DFT results

| formula | space group | case | functional | remark | result |
|---|---|---|---|---|---|
| VCoSi | F-43m | +2% uniaxial strain along [001] | AM05 | - | energy relative to the unstrained cell 4.225 meV/atom; uniaxial stress, positive in tension 5.181 GPa |
| Cs2Cd2Cl3Br3 | P-6m2, hexagonal | (10-10) biaxial strain, ε = +1% | DFT-PBE | - | energy relative to the unstrained cell 0.349 meV/atom; mean in-plane stress, positive in tension 0.249 GPa |
| LuAuGe | P6_3mc, hexagonal | +0.5% uniaxial deformation along [0001] | DFT-PBE | - | energy relative to the unstrained cell 0.149 meV/atom; uniaxial stress, positive in tension 0.536 GPa |
| LiNbO3-type magnesium metasilicate | - | -2.4% uniaxial deformation along [1-100] | MACE-MPA-0 (machine-learned potential) | - | energy relative to the unstrained cell 6.064 meV/atom; uniaxial stress, positive in tension -9.513 GPa |
| InFe3O6 | R3, rhombohedral | (0001) plane strained biaxially by +3%, remaining dimensions unchanged | DFT-PBEsol | doubtful | energy relative to the unstrained cell 23.49 meV/atom |
| InGaSe2 | R3m | +1.5% uniaxial strain along [1-100] | PET-OMAD-S+D3(BJ) (machine-learned potential) | - | energy relative to the unstrained cell 1.115 meV/atom; uniaxial stress, positive in tension 0.955 GPa |
| In3GaO6 | R3, rhombohedral | (11-20) biaxial strain, ε = +1.2% | PET-MAD-S 1.6 (machine-learned potential) | - | energy relative to the unstrained cell 2.811 meV/atom; mean in-plane stress, positive in tension 3.155 GPa |
| InGa3Te2Se2 | P3m1 | -4.5% biaxial strain in the (0001) plane | PET-OMat-S+D3(BJ) (machine-learned potential) | - | energy relative to the unstrained cell 32.08 meV/atom; mean in-plane stress, positive in tension -4.131 GPa |
| GeSi3 | P2/m | -2.4% biaxial strain in the (100) plane, other dimensions held | Tersoff (force field) | - | energy relative to the unstrained cell 17.90 meV/atom; mean in-plane stress, positive in tension -6.087 GPa |
| tetragonal rutile stannic oxide | - | (001) biaxial strain, ε = +1% | rigid-ion Morse (force field) | - | energy relative to the unstrained cell 2.992 meV/atom; mean in-plane stress, positive in tension 3.944 GPa |
| BaSrHf2O6 | Fm-3m, cubic | (001) plane strained biaxially by +3%, remaining dimensions unchanged | PET-OMAD-S (machine-learned potential) | - | energy relative to the unstrained cell 29.71 meV/atom; mean in-plane stress, positive in tension 10.44 GPa |
| Ge3Si3N8 | P-6, hexagonal | (0001) biaxial strain, ε = -2% | PBE+D3 | - | energy relative to the unstrained cell 13.04 meV/atom; mean in-plane stress, positive in tension -9.159 GPa |
| Sr2TiRuO6 | I4/m, tetragonal | (001) biaxial strain, ε = +1.6% | MACE-MPA-0 (machine-learned potential) | - | energy relative to the unstrained cell 4.571 meV/atom; mean in-plane stress, positive in tension 3.651 GPa |
| chalcopyrite beryllium silicon nitride | I-42d, tetragonal | -1.2% uniaxial deformation along [001] | PET-OMat-S+D3(BJ) (machine-learned potential) | - | energy relative to the unstrained cell 1.116 meV/atom; uniaxial stress, positive in tension -3.604 GPa |
| In2AlAs2Sb | Imm2, orthorhombic | +2% uniaxial deformation along [001] | PBE+D3 | - | energy relative to the unstrained cell 1.685 meV/atom; uniaxial stress, positive in tension 0.981 GPa |
| Hf3ZrO8 | P1, triclinic | (001) biaxial strain, ε = -0.75% | MACE-MPA-0 (machine-learned potential) | - | energy relative to the unstrained cell 1.728 meV/atom; mean in-plane stress, positive in tension -3.297 GPa |
| ZrHfO4 | P-4m2 | -2% biaxial strain in the (001) plane | PET-MAD-S 1.6 (machine-learned potential) | - | energy relative to the unstrained cell 16.97 meV/atom; mean in-plane stress, positive in tension -12.46 GPa |
| In2GaPSb2 | I-4m2 | +1% uniaxial strain along [001] | DFT (r2SCAN) | - | energy relative to the unstrained cell 0.513 meV/atom; uniaxial stress, positive in tension 0.545 GPa |
| Ba2LaNbO6 | C2/m | +2% biaxial strain in the (100) plane | PET-MAD-S 1.6 (machine-learned potential) | - | energy relative to the unstrained cell 9.837 meV/atom; mean in-plane stress, positive in tension 4.738 GPa |
| CsKPdBr4 | Pmmm, orthorhombic | +4.5% [100]/[010] shear strain | DFT-PBE | - | energy relative to the unstrained cell 0.867 meV/atom; shear stress 0.153 GPa |
| MoP | P-6m2 | +1.6% uniaxial strain along [0001] | PET-OMAD-S (machine-learned potential) | - | energy relative to the unstrained cell 3.013 meV/atom; uniaxial stress, positive in tension 4.314 GPa |
| Al4P2AsSb | Pmm2, orthorhombic | -2% uniaxial deformation along [010] | SevenNet-l3i5 (machine-learned potential) | - | energy relative to the unstrained cell 2.604 meV/atom; uniaxial stress, positive in tension -1.755 GPa |
| rutile GeO2 | P42/mnm | -3% biaxial strain in the (001) plane | DFT (r2SCAN) | - | energy relative to the unstrained cell 24.62 meV/atom; mean in-plane stress, positive in tension -14.08 GPa |
| Ge3Si | P3m1 | -0.75% biaxial strain in the (0001) plane | GFN1-xTB (tight binding) | - | energy relative to the unstrained cell 1.314 meV/atom; mean in-plane stress, positive in tension -1.196 GPa |
| SiO2 (silicon dioxide) | P6_522, hexagonal | +0.75% uniaxial deformation along [0001] | non-SCC DFTB (tight binding) | - | energy relative to the unstrained cell 0.275 meV/atom; uniaxial stress, positive in tension 0.693 GPa |
| MoAg | Cmmm, orthorhombic | (100) biaxial strain, ε = -2% | MACE-MPA-0 (machine-learned potential) | - | energy relative to the unstrained cell 2.309 meV/atom; mean in-plane stress, positive in tension -1.120 GPa |
| BaCaF4 | P4/mmm, tetragonal | (001) biaxial strain, ε = +2% | DFT-PBE | - | energy relative to the unstrained cell 4.234 meV/atom; mean in-plane stress, positive in tension 2.166 GPa |
| Nb4AsP3 | C2, monoclinic | (010) biaxial strain, ε = +2.25% | DFT-PBEsol | - | energy relative to the unstrained cell 18.10 meV/atom; mean in-plane stress, positive in tension 8.127 GPa |
| Ba2CaIrO6 | Fm-3m | +0.8% uniaxial strain along [001] | PET-OMat-S (machine-learned potential) | not the ground state | energy relative to the unstrained cell 0.554 meV/atom; uniaxial stress, positive in tension 1.449 GPa |
| SnSiGe2 | R3m, rhombohedral | (0001) biaxial strain, ε = +1% | GFN1-xTB (tight binding) | - | energy relative to the unstrained cell 1.862 meV/atom; mean in-plane stress, positive in tension 1.180 GPa |
| MoCrSb4 | P2, monoclinic | (010) biaxial strain, ε = -1% | PET-OMat-S (machine-learned potential) | - | energy relative to the unstrained cell 2.228 meV/atom; mean in-plane stress, positive in tension -1.658 GPa |
| cubic perovskite barium titanium oxide | - | (001) biaxial strain, ε = +1.2% | DFT-PBEsol | - | energy relative to the unstrained cell 3.541 meV/atom; mean in-plane stress, positive in tension 3.969 GPa |